r²SCAN gives the In_{Zn} defect in zinc-blende ZnSe [F-43m] (charge state +1) an isotropic on-site force constant of In of 9.3 eV/Å².